First-principles data

dibarium germanate (space group No. 14), excess electron self-trapped as a small polaron | DFT (r2SCAN) | energy gain of the trapped state over the delocalized state 0.62 eV | energy level below the conduction band minimum 2.88 eV | structural distortion energy ΔE_dist 2.26 eV | hopping energy barrier E_hop 0.62 eV
ordered Sc0.125Ga0.875N (space group No. 8), H interstitial | hybrid DFT (HSE06) | trap level Et − Ev (+1/-1) 3.05 eV | trap depth Ec − Et (+1/-1) 0.33 eV
silver indium tungsten oxide (space group No. 13), neutral O vacancy, Wyckoff position 4g (0.37, 0.4, 0.45), O-rich limit | DFT (r2SCAN) | ΔEf 4.30 eV
MnSiON (space group No. 29), (100) surface plane, Mn termination above Si | DFT (r2SCAN) | magnetization integrated within the sphere around each topmost Mn atom 3.53 μB
TaMoN (space group No. 129), dilute B dopant on a N site | DFT (r2SCAN) (remark: with a chemical potential of -2.13 eV for the replaced atom) | heat of solution with respect to the pure elemental solute -0.44 eV
β-germanium(IV) sulfide, antisite S on the Ge sublattice, Wyckoff position 4e at (0.34, 0.5, 0.7) | r²SCAN+rVV10 with HSE06 band edges (remark: further charges may be stable) | number of unpaired electrons (q = +1) 1 | number of unpaired electrons (q = 0) 0.00 | number of unpaired electrons (q = -2) 0.00
BaRuZn2Ga (space group No. 123), (100) surface plane, half a plane of BaZn termination above RuZnGa | DFT (r2SCAN) | WF 2.71 eV
TaNb2B4 (space group No. 71), (101) surface plane, B termination above Nb | DFT (r2SCAN) | WF 4.22 eV